DFT results

[HSE06+D3(BJ)] VCl2I (Amm2), neutral I on the Cl site (site 2 of 3), vs. pure elements, 32 atoms/cell (remark: doubtful: it includes the strain energy of another functional's geometry): formation enthalpy = 0.78 eV
[LDA] Ga6Au3Sr2 (P31m), neutral Au self-interstitial, vs. pure elements, 33 atoms/cell (remark: doubtful: it includes the strain energy of another functional's geometry): formation enthalpy = 0.23 eV
[PET-OMat-S+D3(BJ) (machine-learned potential)] Bi4S3Te3 (Cm), neutral Te on the Bi site (site 3 of 4), vs. pure elements, 30 atoms/cell: formation enthalpy = 1.55 eV
[MACE-MPA-0 (machine-learned potential)] Sn3Rh4Sr2Sb (P-4m2), neutral Sn vacancy (4-fold site), vs. pure elements, 30 atoms/cell: formation enthalpy = 1.43 eV